Computed values

r²SCAN run on Nb2FePdSn2 in I-42d finished: principal EFG component V_zz at the Nb site = -2.65 ×10²¹ V/m², electric field gradient asymmetry η at the niobium nucleus = 0.66, absolute value of the nuclear quadrupole coupling constant of niobium = 20.5 MHz, highest nuclear quadrupole resonance frequency of niobium = 3.30 MHz, principal EFG component V_zz at the Fe site = 0.85 ×10²¹ V/m², electric field gradient asymmetry η at the iron nucleus = 0.00